Simulation summary

compound & symmetry & functional & remark & result \\
\hline
AlBa2Ge4Mg3 & P-4m2, tetragonal & r2SCAN meta-GGA & - & nearest neighbours (Mg–Ge) 2.71 Å; nearest neighbours (Al–Ge) 2.74 Å; nearest neighbours (Ba–Ge) 3.56 Å \\
Al2O12Se4Sr & P-1, triclinic & r2SCAN meta-GGA & - & mean Bader basin volume (Sr) 17.7 Å³; mean Bader basin volume (Al) 3.2 Å³; mean Bader basin volume (Se) 14.4 Å³; mean Bader basin volume (O) 14.2 Å³ \\
Cu3Li4O6 & Cm, monoclinic & r2SCAN meta-GGA & - & energy of formation -1.4 eV/atom \\
FeIrNbNi & Pmmm, orthorhombic & r2SCAN meta-GGA & metallic, and in good metals electrons carry most of the heat & bulk over shear modulus 1.96; longitudinal sound speed 5.62 km/s; transverse sound speed 3.09 km/s; mean sound speed 3.45 km/s; Debye temperature 432 K; minimum lattice thermal conductivity 1.2 W/(m K) \\
CoMnCrO4 & P4122 & r²SCAN+U & - & magnetisation 0.63 T \\
BiCSc3 & Pm-3m, cubic & r2SCAN meta-GGA & - & volume 19 Å³/atom \\
LaSnZr & I4/mmm, tetragonal & r2SCAN meta-GGA & - & net moment 0.6 μB/atom \\
C3Ta4 & R3m, rhombohedral & r2SCAN meta-GGA & - & interband ε2 (3 eV) 14; interband ε2 (5 eV) 12 \\
Li3Pm2Te6Y & C2/m, monoclinic & r²SCAN+rVV10 & 4f levels left out & energy above hull 0.0 meV/atom; density 5.50 g/cm³; formation energy with spin-orbit coupling -1.517 eV/atom \\
La4NaSe5 & I4/m, tetragonal & r²SCAN+rVV10 & - & quadrupole coupling size (La) 1.59 MHz; highest NQR line (La) 0.313 MHz \\
Mg3Rh4Ta & R-3m, rhombohedral & r2SCAN meta-GGA & - & unscreened plasma energy of free electrons 3.97 eV; least unscreened plasma energy over polarisations 3.57 eV; lowest plasmon 16.03 eV; plasmonic quality −ε1/ε2 at 633 nm 0.06; sunlight absorbed by an opaque piece 42 %; daylight through a 10 nm film 25 % \\
Ga8Ho3Rh3 & Immm, orthorhombic & r2SCAN meta-GGA & - & electrons per atom (filled shells, Ho 5d) 2.1; band centre from the Fermi level (filled shells, Ho 5d) -2.69 eV; electrons per atom (filled shells, Rh 4d) 8.4; band centre from the Fermi level (filled shells, Rh 4d) -2.63 eV; electrons per atom (filled shells, Ga 4s) 1.0; band centre from the Fermi level (filled shells, Ga 4s) -6.99 eV \\
AlMnNb6 & Pm-3, cubic & r2SCAN meta-GGA & - & elastic constant (C11) 305 GPa; elastic constant (C12) 86.6 GPa; elastic constant (C44) 77.2 GPa \\
Al2Au2In & P63/mmc, hexagonal & r2SCAN meta-GGA & - & bulk modulus 102 GPa \\
C12H16Cl2N2Si & P-1, triclinic & r²SCAN+rVV10 & - & mean Bader charge (N) -1.51 e; mean Bader charge (H) -0.02 e; mean Bader charge (Si) 2.93 e; mean Bader charge (C) 0.16 e; mean Bader charge (Cl) -0.78 e \\
BaIn2PdPt & P4/nmm, tetragonal & r2SCAN meta-GGA & - & permittivity at 633 nm (ε1) -8.8; permittivity at 633 nm (ε2) 13 \\
ordered Hf0.5Zr0.5PdAuIn & P-4m2, tetragonal & r2SCAN meta-GGA & - & absorption of a small sphere in water (400 to 700 nm) 16 μm²/μm³; absorption of a small sphere in water (700 to 1350 nm) 6.5 μm²/μm³ \\
AgAu2Pt & Cmmm, orthorhombic & r2SCAN meta-GGA & - & mean Bader basin volume (Pt) 17.5 Å³; mean Bader basin volume (Ag) 14.8 Å³; mean Bader basin volume (Au) 17.4 Å³ \\
Cu10In7 & C2/m, monoclinic & r2SCAN meta-GGA & - & volume 16 Å³/atom \\
MgRh2V & P4/mmm, tetragonal & r2SCAN meta-GGA & - & shear modulus 72.6 GPa; Young's modulus 190 GPa; Poisson ratio 0.31; density 8.24 g/cm³; hydrostatic bulk modulus 166 GPa; universal anisotropy index 0.59 \\
FeH8Mg2Sr & P-3m1, trigonal & r2SCAN meta-GGA & - & mean Bader basin volume (Sr) 18.5 Å³; mean Bader basin volume (Mg) 5.4 Å³; mean Bader basin volume (Fe) 11.4 Å³; mean Bader basin volume (H) 9.0 Å³ \\
CuPd2S4 & Fd-3m, cubic & r2SCAN meta-GGA & - & states at the Fermi level 0.60 per eV per atom \\
beta-zirconium nitride bromide & - & r²SCAN+rVV10 & - & bulk over shear modulus 2.09; longitudinal sound speed 4.02 km/s; transverse sound speed 2.18 km/s; mean sound speed 2.43 km/s; Debye temperature 272 K; minimum lattice thermal conductivity 0.66 W/(m K) \\
CCr2V & Cmcm, orthorhombic & r2SCAN meta-GGA & - & net moment 0.0 μB/atom \\